DFT results

[r2SCAN+rVV10] Ag5BiCl12 (P-1): electron occupation of the 4d subshell per silver atom = 9.6, silver 4d band centre (filled states only, valence band top at zero) = -3.05 eV, electron occupation of the 6s subshell per bismuth atom = 2.0, bismuth 6s band centre (filled states only, valence band top at zero) = -9.54 eV, electron occupation of the 6p subshell per bismuth atom = 1.8, electron occupation of the 3p subshell per chlorine atom = 5.4